Calculated properties

double perovskite Sr2MnUO6 / r2SCAN+U / volume per atom: 14 Å^3/atom
tetragonal ZrMnFeRh5 in P4/mmm, No. 123 / r²SCAN / volume per atom: 14 Å^3/atom